Simulation summary

rev-vdW-DF2 predicts that the reaction CHOH* → COH* + H* on Al-terminated Ni2Al3(10-11) has a stretched C-H bond length in the TS geometry (bond breaking) of 1.81 Å, a magnitude of the imaginary vibrational wavenumber at the saddle point, slab kept rigid of 790 cm^-1, a Bader charge on the adsorbate in the transition state (net) of -1.65 e and a zero-point vibrational energy correction to the forward reaction barrier of -0.16 eV.
rev-vdW-DF2 predicts that the loss of one H atom from adsorbed CH3CH2CH3 to the Ir(100) surface, leaving CH3CH2CH2* and H* has a stretched C-H bond length in the TS geometry (bond breaking) of 1.48 Å, a magnitude of the imaginary vibrational wavenumber at the saddle point, slab kept rigid of 862 cm^-1, a Bader charge on the adsorbate in the transition state (net) of 0.07 e and a zero-point vibrational energy correction to the forward reaction barrier of -0.11 eV.
rev-vdW-DF2 predicts that the reaction Co(tmeda)* + O* → Co(CH3N(CH3)CH2CHN(CH3)CH3)* + OH* on Co(0001) (tmeda: tetramethylethylenediamine) has a stretched C-H bond length in the TS geometry (bond breaking) of 1.66 Å, a forming H-O bond distance at the TS of 1.13 Å, a magnitude of the imaginary vibrational wavenumber at the saddle point, slab kept rigid of 653 cm^-1, a Bader charge on the adsorbate in the transition state (net) of -0.39 e and a zero-point vibrational energy correction to the forward reaction barrier of -0.19 eV.
rev-vdW-DF2 gives the reaction C2H5* + O* → C2H4* + OH* on Rh(100) (remark: a lower path, on which other bonds change too, may exist) a stretched C-H bond length in the TS geometry (bond breaking) of 1.44 Å, a forming H-O bond distance at the TS of 1.44 Å, a magnitude of the imaginary vibrational wavenumber at the saddle point, slab kept rigid of 1300 cm^-1, a Bader charge on the adsorbate in the transition state (net) of -0.67 e and a zero-point vibrational energy correction to the forward reaction barrier of -0.11 eV.
rev-vdW-DF2 gives the reaction Cu(Me-amd)* → Cu(CH3NC(CH3)NCH2)* + H* on Al-terminated θ-CuAl2(001) precovered with 6.8 CH3 per nm² (1.46 nm² cell, Me-amd: N,N'-dimethylacetamidinate) (remark: the surface itself rearranges; the layer rearranges into a higher form than its reference, and a lower one may exist) a stretched C-H bond length in the TS geometry (bond breaking) of 1.87 Å, a magnitude of the imaginary vibrational wavenumber at the saddle point, slab kept rigid of 725 cm^-1, a Bader charge on the adsorbate in the transition state (net) of -1.58 e and a zero-point vibrational energy correction to the forward reaction barrier of -0.21 eV.
rev-vdW-DF2 gives the reaction Co(iPr-amd)2* → Co(CH3CH(CH3)NC(CH2)NCH(CH3)CH3)(iPr-amd)* + H* on Si-terminated CoSi2(111) precovered with 0.7 iPr-amd per nm² (1.49 nm² cell, iPr-amd: N,N'-diisopropylacetamidinate) (remark: the barrier may be far too high, as the path may not begin at the reactant's lowest pose) a stretched C-H bond length in the TS geometry (bond breaking) of 1.73 Å, a magnitude of the imaginary vibrational wavenumber at the saddle point, slab kept rigid of 973 cm^-1, a Bader charge on the adsorbate in the transition state (net) of -0.16 e and a zero-point vibrational energy correction to the forward reaction barrier of -0.32 eV.
rev-vdW-DF2 predicts that the loss of one H atom from adsorbed CH3C(CH2)NH2 to the Pt(111) surface, leaving CH3C(CH)NH2* and H* has a stretched C-H bond length in the TS geometry (bond breaking) of 1.54 Å, a magnitude of the imaginary vibrational wavenumber at the saddle point, slab kept rigid of 845 cm^-1, a Bader charge on the adsorbate in the transition state (net) of 0.15 e and a zero-point vibrational energy correction to the forward reaction barrier of -0.16 eV.
rev-vdW-DF2 predicts that CH2CH* → CH2C* + H* on Al/Ru-terminated RuAl(110) has a stretched C-H bond length in the TS geometry (bond breaking) of 1.38 Å, a magnitude of the imaginary vibrational wavenumber at the saddle point, slab kept rigid of 445 cm^-1, a Bader charge on the adsorbate in the transition state (net) of -0.70 e and a zero-point vibrational energy correction to the forward reaction barrier of -0.15 eV.